Within DFT-r2SCAN, NaMg2Pd2Pt (P4/mmm) (element: Na) is found to have a binding energy Eb of the least strongly bound sodium atom of 1.24 eV, a voltage to remove the most loosely bound sodium atom of 1.24 V, a V(pristine) − V(with one vacancy) for the most weakly bound Na atom of 7.2 Å^3 and a change in total magnetization of the cell upon extraction of one sodium atom of 0.00 μB.